Simulation summary

Crystal, Symmetry, Method, Remark, ω_max(Γ) [cm⁻¹]
ordered Zn0.8Hg0.2O, C2/m, SevenNet-0 (machine-learned potential), without LO-TO splitting, 505
Ta8Ru3In, P4/mmm, DFT-HSE06, without LO-TO splitting, 212
ZrRu3Ge2Si2, Pm, DFT-PBEsol, without LO-TO splitting, 400
Mg6CuGa2, P-62m, SevenNet-l3i5 (machine-learned potential), without LO-TO splitting, 221